DFT results

AlB4N5 (I-4, #82), neutral Al on the B site (Al_B), 30-atom cell, from the pure elements | SevenNet-0 (machine-learned potential) | E_form: 1.33 eV
Co8Ni (I4/mmm, #139), neutral C interstitial (C_i), 27-atom cell, Ni-rich | SCAN+rVV10 (remark: doubtful: it includes the strain energy of another functional's geometry) | E_form: 1.99 eV
Nb3As2P (Imm2), neutral Nb vacancy (site 2 of 4), 36-atom cell, from the pure elements | GGA-PBEsol | E_form: 4.51 eV
V2Mn3CoSi2 (R3m, #160), neutral Mn vacancy (Vac_Mn) (site 1 of 3), 32-atom cell, from the pure elements | HSE (remark: doubtful: it includes the strain energy of another functional's geometry) | E_form: 1.33 eV